{"compound": "monoclinic HfO2", "space_group": "P21/c", "system": "Pd on Hf's site, charge -1, spin 1/2, about C1 symmetry", "method": "DFT-HSE06", "sum of Hf atomic spin populations [electrons]": 0.02, "sum of O atomic spin populations [electrons]": 0.32, "sum of Pd atomic spin populations [electrons]": 0.66}